DFT (r2SCAN) predicts that a Zn atom (bonded to 4 O; 3.92 Å from the defect) at an O vacancy (charge 0; the missing O was bonded to 1 In and 3 Ga; nearest metals Ga at 1.8 Å, Ga at 2.3 Å, Ga at 2.3 Å, In at 2.4 Å and Ga at 3.6 Å) in amorphous InGaZnO4 (remark: not checked against measurements; a learned potential made the glass; it may ionize in a larger cell; with the core hole its sign may differ) has a Zn 1s XPS binding energy shift (initial-state approximation) referenced to the mean of all Zn sites in the defect-free film of 0.20 eV and an initial-state zinc 1s core-electron binding energy minus that of the same atom without the defect of 0.10 eV.

DFT (r2SCAN) predicts that a Zn atom (bonded to 5 O; 3.39 Å from the defect) at interstitial H (charge -1; as H on metal; nearest metals Ga at 1.6 Å, Ga at 2.3 Å, Zn at 2.6 Å, Zn at 3.1 Å and Zn at 3.3 Å) in amorphous oxide with a metal composition of In:Ga:Zn = 1:3:6 (remark: not checked against measurements; a learned potential made the glass; usually not the lowest form at this charge; without the cell's charged background, about 0.2 eV higher per unit of positive charge; with the core hole its sign may differ) has a Zn 1s XPS binding energy shift (initial-state approximation) referenced to the mean of all Zn sites in the defect-free film of 0.28 eV and an initial-state zinc 1s core-electron binding energy minus that of the same atom without the defect of -0.01 eV.